The (211) surface of Ra2InSb2F [P42/mcm] was studied in r²SCAN, where its surface energy equals 0.44 J/m2. Within G₀W₀@r2SCAN, titanite-type CaSi₂O₅ is found to have a calculated band gap by G0W0 of 8.44 eV. RuSn₂SrBa₃O₁₀ [P4/nmm] was studied in r²SCAN, where its bulk modulus equals 140 GPa. Within DD-RSH-CAM with spin-orbit coupling, alpha-distrontium divanadate is found to have a calculated excess of the least direct gap over the band gap by DD-RSH-CAM of 0.03 eV. theta-copper dialuminide was studied in r2SCAN, from the Fermi surface, where its mean plasma frequency equals 8.73 eV. Within LDA, Ni₃Ge₂Sb [P6/mmm] is found to have an energy of formation of -0.28 eV/atom. Within r2SCAN+rVV10, the (210) Sn₂RuH₆ surface [Fm3̄m] (remark: perhaps lowered by a distortion) is found to have a surface energy of 0.20 J/m2. Within r2SCAN+rVV10, Mg₂KRb₂F₇ [I4/mmm] is found to have a net moment of 0.00 μB/atom. NbSr₃LiO₆ [R3̄c] was studied in PBEsol, where its calculated band gap equals 3.40 eV. Within PBEsol, NiCaSi [Pnma] is found to have an energy of formation of -0.56 eV/atom. Nd8PaO4(AsO4)7 [P1] was studied in r²SCAN (remark: 4f moments left out), where its net moment equals 0.00 μB/atom. Within r²SCAN, Mo₃InO₆ [P1] is found to have a density of 5.46 g/cm³ and a cohesive energy of 5.38 eV/atom. the (211) SnZr₂N₄ surface [Fd3̄m] was studied in r2SCAN+rVV10, where its surface energy equals 1.98 J/m2. Dilute-limit Cu incorporation in TaTiC [R3̄m] was studied in r²SCAN, where its heat of solution of Cu equals 2.12 eV, its heat of solution of Cu at saturation equals 2.30 eV, its change of volume by one atom of Cu equals -2.5 Å³ and its excess of the heat at saturation over that from the element equals 0.18 eV. Within r²SCAN, the (112) surface of CaPtIn2 [Cmcm] is found to have a surface energy of 0.90 J/m2. Within r²SCAN, VSiAs [P4/nmm] is found to have a density of 5.99 g/cm³, an energy above competing phases of 16 meV/atom, a cohesive energy of 4.52 eV/atom and a states at Fermi level of 0.16 per eV per atom. Within r2SCAN+U, CsRu3O6 [P21/m] is found to have a net moment of 0.00 μB/atom. lithium metagallate [Fd3̄m] was studied in r²SCAN, where its net moment equals 0.00 μB/atom. Within r2SCAN+U, Rb2CoWTe2O12 [C2/m] is found to have a net moment of 0.00 μB/atom. Hg₃Te₂F₂ [I2₁3] was studied in HSE06, where its calculated least direct gap equals 2.70 eV. Measurements on AgNb3 (phase not stated) find a band gap of 0 eV (a metal, no gap). AgNb₃ [C2/m] was studied in r²SCAN, where its calculated band gap equals 0.00 eV. Cr₁₆AuBi₄Ag₃O₅₆ [I4] was studied in r²SCAN, where its volume equals 14.6 Å³/atom. Al₄AuCu₃O₈ [R3̄m] was studied in DD-r2SCANH with spin-orbit coupling, where its calculated band gap equals 3.44 eV. Within HSE06, Pb₃LiSiSe₄Br₃ [P6₃] is found to have a calculated band gap of 3.18 eV. V₇Ga₄O₁₆ [R3̄m] was studied in r²SCAN, where its volume equals 12.0 Å³/atom. NiCa₂Si₃ [Fmmm] was studied in r²SCAN, where its net moment equals 0.00 μB/atom. La4Zn3O9 [Pnma] was studied in r²SCAN, where its volume equals 13.9 Å³/atom. Within r²SCAN, Au₂Sr₅O₇ [C2/m] is found to have an energy of formation of -2.19 eV/atom. MnBa₂O₄ [Pnma] was studied in r²SCAN, where its density equals 5.63 g/cm³, its energy above competing phases equals 78 meV/atom and its cohesive energy equals 5.27 eV/atom. Within r²SCAN, Fe2Pd6B [Fm-3m] is found to have a volume of 14.0 Å³/atom. Within r²SCAN, ZrScLa₂N₄ [P3̄m1] is found to have a shear modulus of 105 GPa and a Young's modulus of 262 GPa. When HfO2 (monoclinic, P21/c) is measured, the formation enthalpy is -1144.7 kJ/mol, or -3.9547 eV/atom (298 K). Within PBE0, HfO2 [P42/nmc] is found to have an energy of formation of -3.60 eV/atom.